Calculated properties

Co1 Ge1 Ti1 (space group P-62m, #189), +1.5% biaxial strain parallel to (0001)
functional: PBE
net magnetic moment μ: 0.13 Bohr magnetons per atom